Calculated properties

β-Si₃N₄(0001) (clean surface), etch step CHF3(g) → CHF (on 1 N) + 2 F (each on 1 Si), with the surface's Si-N parted, and Si-N and Si-N formed (CHF3 breaking its C-F bond), periodic slab with a lateral area of 1.50 nm² by r2SCAN+rVV10 (remark: the surface is metastable, as it has a lower form) -> scissile F–C bond length in the transition structure 2.41 Å